Computed values

We ran r²SCAN+U on ZrVO4 (P2/c) and found that its Néel temperature is 6.2 K, its mean-field critical temperature is 8.4 K, its Weiss constant θ is -0.70 K, its total magnon bandwidth W_mag is 6.0 meV, its maximum spin-wave velocity is 1.9 km/s and its lowest magnon propagation speed is 0.57 km/s.
We ran r²SCAN+rVV10 on C6H8MnN10O2 (Aea2) and found that its Néel temperature is 8.2 K, its mean-field critical temperature is 19 K, its Weiss constant θ is -19 K, its total magnon bandwidth W_mag is 2.0 meV and its maximum spin-wave velocity is 1.4 km/s.